At the DFT-HSE06 level, AgCl₆ScZn [P-31c, trigonal] shows a calculated bandgap of 4.4 eV.
According to r2SCAN+rVV10, ZrSnS3 [Pnma] has a C11 of 41.8 GPa, a C12 of 22.8 GPa, a C13 of 21.6 GPa, a C22 of 111 GPa, a C23 of 14.6 GPa and a C33 of 43.1 GPa.